| Crystal | Space group | Case | Theory | Remark | Result |
|---|---|---|---|---|---|
| Sr8Ir4CoPd3 | R3m, no. 160 | - | rVV10 | - | net magnetic moment 0.13 μB per atom |
| Sn3Si4Ge7 | R3m, no. 160 | R3m configuration, 29% heteroatomic pairs | r²SCAN | - | volume 24.4 Å³ per atom |
| SiH8 | I-4m2, no. 119 | at 1 GPa | SevenNet-l3i5+D3(BJ) (machine-learned potential) | - | volume 9.2 Å³ per atom |
| LiCuIn2Se2S2 | C2, no. 5 | - | r2SCAN+rVV10 | doubtful: it includes the strain energy of another functional's geometry | formation energy -0.85 eV per atom |
| MgPb3Sn2Se6 | P3m1 | +2% uniaxial strain along [11-20] | PBEsol | - | energy relative to the unstrained cell 1.870 meV/atom; uniaxial stress, positive in tension 1.157 GPa |
| YLiGa | C2/m | - | r²SCAN | - | formation energy -0.45 eV per atom |
| AgCuCl6 | R-3, no. 148 | at 4.5 GPa | r²SCAN | - | change in volume -11.37 % |
| Ta2VSiC4 | P3m1 | - | PET-OMat-S (machine-learned potential) | - | bulk modulus 192 GPa |